Simulation summary

Compound	Space group	Case	Method	Average volume per atom [A^3/atom]
SnSi2Ge3	Cm	+2% biaxial strain in the (001) plane	r2SCAN	24
Mo4WRu3	P4/mmm	-	mBEEF	15
hafnium trisulphide (HfS3)	P21/m	+2% uniaxial strain along [100]	r2SCAN+D3(BJ)	21
CaNi	P63/mmc	-	r2SCAN	22
Sc3Pd2Ni	P4/mmm	-	SG4	17
V3Si2	P4/mbm	-	PBEsol	13
SrPdF6	Fm-3m	+1% biaxial strain in the (001) plane	PBEsol	20
GePb5C2	Pmm2	-	LAK	29